Computed values

crystal & space group & case & functional & remark & result \\
\hline
Mg$_2$Zn$_3$Ga$_4$ & Fmmm & - & HISS & - & electronic DOS in a window of about ±0.2 eV centered on the Fermi energy 0.297 states/eV per atom \\
Co$_2$Ga$_2$Sn & P$\bar{3}$m1 & (0001) slab, 9.7 Å thick film & hybrid DFT (HSE06) & - & electronic DOS in a window of about ±0.2 eV centered on the Fermi energy 0.516 states/eV per atom \\
B2 TiRu & Pm$\bar{3}$m & (110) slab, 12.9 Å thick film & DFT (LDA) & - & work function φ 4.4 eV \\
Ti$_5$Cu$_3$ & P4/mmm & neutral Ti-site vacancy ($\mathrm{V_{Ti}}$) (site 3 of 3), 32-atom simulation cell, Cu-rich chemical potentials & hybrid DFT (HSE06) & doubtful: it includes the strain energy of another functional's geometry & ΔE$_f$ 3.6 eV \\
KLiZnTe2 & I-4m2 & (100) surface, 4.3 Å film & hybrid DFT (HSE06) & - & computed bandgap energy 2.8 eV \\
BaCeN2 & P63/mmc & neutral N interstitial, 32-atom cell, from the pure elements & hybrid DFT (HSE06) & doubtful: it includes the strain energy of another functional's geometry & ΔE$_f$ 1.2 eV \\
CuNiO$_2$ & I4$_1$22 & - & rev-vdW-DF2 & - & electronic DOS in a window of about ±0.4 eV centered on the Fermi energy 0.563 states/eV per atom \\
Hf$_4$SnC$_2$Se & P$\bar{6}$m2 & substitutional Br impurity at the Se site ($\mathrm{Br_{Se}}$), 1 out of 4 & PET-MAD-S 1.6 (machine-learned potential) & - & substitution energy 1.4 eV \\
Zr$_2$CrN$_3$ & Immm & (010) slab, 6.7 Å thick film & DFT (r2SCAN) & doubtful & surface formation energy 1.4 J/m^2 \\
ZrPdAg & P6$_3$/mmc & (11$\bar{2}$0) slab, 9.4 Å thick film & DFT (LDA) & - & work function φ 4.1 eV \\
RbAlSe$_2$ & C2/c & - & hybrid DFT (HSE06) & - & average distance from Se to its 2 nearest neighbors 2.390 Å \\
CaSn4Se6 & - & (100) film, about 9 Å thick (on the ordered crystal's own axes), with Te for the outermost Se & DFT (r2SCAN) & - & electronic DOS in a window of about ±0.2 eV centered on the Fermi energy 0.309 states/eV per atom \\
Pt$_2$Ge & P31m & substitutional Be impurity at the Ge site ($\mathrm{Be_{Ge}}$) (site 1 of 2), 1 out of 9 & DFT-PBEsol & - & substitution energy -0.2 eV \\
AgSnInSe3 & Cmcm & (010) surface, 13.4 Å film & HISS & doubtful: it includes the strain energy of another functional's geometry & surface formation energy 0.1 J/m^2 \\
In4PSb3 & R3m & (11-20) surface, 4.5 Å film & DFT (r2SCAN) & - & IP 5.2 eV \\
Fe4Al3Si & P4/mmm & (110) surface, 4.0 Å film & PBEsol+DMFT & - & largest paramagnetic-state d-shell local moment at long times 1.562 Bohr magnetons; largest unscreened (instantaneous) d-shell local moment 2.177 Bohr magnetons; quasiparticle mass enhancement 3.215 \\
YRuSb$_2$ & P4/nmm & - & PET-MAD-S 1.6 (machine-learned potential) & - & Voigt–Reuss–Hill shear modulus 41.64 GPa; E$_{Hill}$ 107.3 GPa; second-order elastic constant C$_{11}$ 149.4 GPa; second-order elastic constant C$_{12}$ 72.20 GPa; second-order elastic constant C$_{13}$ 55.97 GPa; second-order elastic constant C$_{33}$ 108.1 GPa \\
Na$_3$ScBr$_6$ & P$\bar{3}$1c & (0001) slab, 6.5 Å thick film & hybrid DFT (HSE06) & - & computed direct band gap 5.019 eV \\
Zr$_5$Ga$_3$ & - & thin film exposing the (101) face, approximately 7 Å thick, with In on the outermost Ga sites & HSE12s & - & electronic DOS in a window of about ±0.2 eV centered on the Fermi energy 0.955 states/eV per atom \\
Hf$_2$NbC$_3$ & P$\bar{3}$m1 & substitutional Ti impurity at the Hf site ($\mathrm{Ti_{Hf}}$), 1 out of 8 & hybrid DFT (HSE06) & - & electronic DOS in a window of about ±0.4 eV centered on the Fermi energy 0.196 states/eV per atom \\
SrCaAs2P4 & P1 & - & DFT (r2SCAN) & - & bulk modulus B$_0$ 50 GPa \\
Pd$_3$Ni$_3$Ag$_2$AuIn$_6$ & R3 & - & DFT (LDA) & - & electronic DOS in a window of about ±0.4 eV centered on the Fermi energy 0.492 states/eV per atom \\
Mg$_3$PdZn & C2/m & (001) slab, 11.3 Å thick film & hybrid DFT (HSE06) & - & work function φ 3.6 eV \\
LaZn$_4$ & Cmcm & - & r2SCAN+SOC & - & electronic DOS in a window of about ±0.4 eV centered on the Fermi energy 0.558 states/eV per atom \\